Computed values

[DFT-PBEsol] Co_Si substitutional defect at the (101) twin boundary in MnP-type NiSi, Γ = 1/1.01 atoms/nm² (remark: not checked against measurements; the solute relaxes over 1 Å off that site): segregation energy from a substitutional site in bulk NiSi (negative if bound) (most stable site) = -0.27 eV